Relaxed structures from a DFT study of Be on Ga's site next to Hf on Ga's site in Ga2O3 (C2/m); on the Ga site with 4 O at a mean 1.84 Å and the Ga site with 6 O at a mean 2.00 Å

They can include metastable forms, forms that only their symmetry keeps from distorting, and reference structures, such as a clean host or a free molecule. Many lattices were held, and may come from another functional. Learned potentials proposed many of the starting structures, and made any amorphous part.

A supercell with the defect (1 Be, 66 Ga, 1 Hf and 102 O atoms, charge +1, net moment 1 μB), relaxed in HSE06:
170
Lattice="-3.3507 -4.5598 -11.2842 -1.3888 -12.1593 5.641 -10.8679 6.0797 -5.6454" pbc="T T T"
Ga -13.521 -1.516 -15.264
Ga -13.527 1.516 -15.273
O -13.059 -4.561 -13.471
O -13.061 -1.514 -13.493
O -13.071 1.509 -13.501
Ga -10.166 -3.022 -12.961
Ga -10.169 0.039 -12.948
O -9.199 -4.555 -12.654
O -9.194 -1.497 -12.662
Ga -13.417 -6.074 -12.313
Ga -13.406 -3.027 -12.345
Ga -13.411 -0.004 -12.337
O -11.514 -3.04 -11.66
O -11.504 -6.08 -11.596
O -5.397 -4.559 -11.639
O -11.513 -0.001 -11.647
O -13.55 -7.564 -10.875
O -7.445 -6.082 -10.93
O -13.551 -4.594 -10.886
O -7.454 -3.046 -10.923
O -13.563 -1.529 -10.924
Ga -11.656 -7.653 -10.285
Ga -11.659 -4.515 -10.282
Ga -11.676 -10.658 -10.236
Ga -5.561 -6.079 -10.224
Ga -5.571 -3.035 -10.229
Ga -11.679 -1.538 -10.228
Ga -11.666 1.449 -10.243
O -9.781 -7.588 -9.897
O -3.643 -6.08 -9.934
O -9.781 -4.584 -9.902
O -9.771 -1.536 -9.921
O -9.759 1.516 -9.902
Ga -8.785 -9.12 -9.631
Ga -8.762 -6.086 -9.613
Ga -8.787 -3.055 -9.623
Ga -8.783 -0.021 -9.62
O -12.018 -12.161 -9.08
O -12.009 -9.117 -9.098
O -5.894 -7.599 -9.074
O -5.902 -4.558 -9.079
O -12.009 -3.065 -9.083
O -5.905 -1.515 -9.078
O -12.016 -0.032 -9.069
O -11.999 2.98 -9.044
O -11.922 -6.085 -8.901
O -8.334 -12.151 -7.854
O -8.369 -9.095 -7.851
O -8.274 -6.087 -7.857
O -8.358 -3.073 -7.845
O -8.337 -0.028 -7.844
Ga -5.444 -13.668 -7.305
Ga -5.439 -10.635 -7.304
Ga -11.522 -9.022 -7.339
Ga -5.444 -7.598 -7.298
Ga -5.458 -4.562 -7.302
Ga -11.54 -3.165 -7.309
Ga -5.442 -1.511 -7.302
Ga -11.557 -0.064 -7.292
Ga -11.548 2.993 -7.249
Be -11.478 -6.074 -7.086
O -10.58 4.55 -7.057
O -4.452 -12.153 -7.002
O -10.588 -10.587 -7.021
O -4.445 -9.119 -7.008
O -10.644 -7.452 -6.995
O -4.452 -6.076 -7.016
O -10.625 -4.721 -7.015
O -4.459 -3.041 -7.026
O -10.591 -1.597 -7.013
O -10.573 1.47 -6.999
Ga -8.673 -13.673 -6.7
Ga -8.675 -10.628 -6.704
Ga -8.721 -7.573 -6.705
Ga -8.718 -4.594 -6.703
Ga -2.561 -3.06 -6.728
Ga -8.682 -1.55 -6.688
Ga -8.663 1.49 -6.674
O -12.896 -9.135 -6.05
O -12.817 -6.06 -6.072
O -6.787 -13.681 -6.012
O -6.783 -10.636 -6.016
O -6.782 -7.603 -6.009
O -6.787 -4.559 -6.007
O -6.784 -1.53 -6.006
O -6.777 1.509 -6.006
O -8.841 -12.157 -5.284
O -8.827 -9.118 -5.3
O -8.805 -6.077 -5.287
O -2.686 -4.549 -5.274
O -8.848 -3.051 -5.277
O -2.75 -1.515 -5.288
O -8.836 -0.012 -5.27
O -8.835 3.042 -5.278
Ga -6.962 -12.152 -4.6
Ga -6.939 -9.107 -4.619
Hf -13.016 -7.573 -4.605
Ga -6.922 -6.084 -4.617
Ga -6.96 -3.056 -4.608
Ga -6.954 -0.006 -4.594
Ga -6.935 3.034 -4.596
O -5.04 -15.204 -4.27
O -5.049 -12.157 -4.274
O -5.033 -9.109 -4.281
O -5.019 -6.079 -4.275
O -5.046 -3.057 -4.275
O -11.159 -1.508 -4.253
O -5.044 0.013 -4.278
O -11.158 1.524 -4.26
O -11.034 -7.607 -4.221
O -11.136 -4.56 -4.238
Ga -4.073 -13.681 -3.984
Ga -4.071 -10.633 -3.994
Ga -10.083 -9.172 -3.953
Ga -4.036 -7.598 -3.981
Ga -10.079 -6.043 -3.961
Ga -4.037 -4.56 -3.981
Ga -10.166 -3.021 -3.961
Ga -4.107 -1.522 -3.984
Ga -10.168 0.008 -3.966
O -7.3 -10.626 -3.446
O -7.292 -7.597 -3.443
O -7.3 -4.572 -3.443
O -7.284 -1.529 -3.431
O -7.293 1.521 -3.441
O -3.585 -13.675 -2.213
O -3.573 -10.627 -2.233
O -9.7 -9.145 -2.178
O -3.578 -7.595 -2.21
O -9.698 -6.079 -2.182
O -3.586 -4.555 -2.207
O -9.707 -3.028 -2.182
O -3.583 -1.519 -2.224
O -3.596 1.52 -2.213
Ga -6.832 -10.637 -1.671
Ga -6.823 -7.603 -1.671
Ga -6.816 -4.566 -1.681
Ga -6.832 -1.518 -1.655
O -5.831 -12.152 -1.39
O -5.832 -9.124 -1.382
O -5.834 -6.084 -1.38
O -5.845 -3.039 -1.367
O -11.952 -4.536 -1.346
Ga -3.904 -12.13 -1.097
Ga -3.92 -9.108 -1.06
Ga -3.925 -6.077 -1.051
Ga -3.93 -3.038 -1.051
Ga -3.933 0.002 -1.056
Ga -10.048 -7.613 -1.039
Ga -10.045 -4.561 -1.044
O -2.026 -9.124 -0.371
O -8.16 -7.604 -0.364
O -2.036 -6.083 -0.358
O -8.159 -4.559 -0.376
O -2.041 -3.044 -0.353
O -4.063 -10.662 0.352
O -4.086 -7.605 0.357
O -10.221 -6.076 0.361
O -4.095 -4.556 0.361
Ga -2.164 -10.573 1.007
Ga -2.199 -7.578 1.046
Ga -2.205 -4.556 1.057
O -6.409 -9.125 1.36
O -6.416 -6.081 1.359
Ga -5.418 -10.641 1.646
Ga -5.429 -7.601 1.653
O -2.533 -9.1 2.201
O -2.554 -6.069 2.211
O -2.526 -12.086 2.255
Ga -2.067 -12.135 4.048
